When YNi2Cu (space group R-3m) is calculated with r²SCAN, the ρλ product along the least favorable axis is 19.8 ×10⁻¹⁶ Ω m².